With HSE06 on r2SCAN geometries, we obtain for an O atom (neighbours In at 2.06 Å (which has 3 O), In at 2.08 Å (5 O), In at 2.11 Å (5 O); 4.18 Å from the defect) at an O vacancy holding one H (charge 0; as H on metal; the missing O was bonded to 2 In and 1 Ga; nearest metals Ga at 1.9 Å, In at 2.2 Å, In at 2.3 Å, In at 3.4 Å and In at 3.5 Å) in amorphous In-Ga mixed oxide with a molar In-to-Ga ratio of 2:1 (remark: a learned potential made the glass; this form is never the stable one in HSE06) a site-projected s spin magnetisation (PAW sphere) of 0.007 electrons and a p-orbital spin population in the atom's PAW sphere of 0.081 electrons.
Calculations on the O-site N dopant in low-density a-InGaZnO4 (5.53 g/cc) (averaged over sites, Fermi level at EC, chemical potentials from ½N2 and ½O2) with DFT-r2SCAN (remark: a learned potential made the glass; not checked against measurements, and a related check on crystals missed) yield a defect formation energy, q = +1 of 5.34 eV and a defect formation energy, q = -1 of 3.99 eV.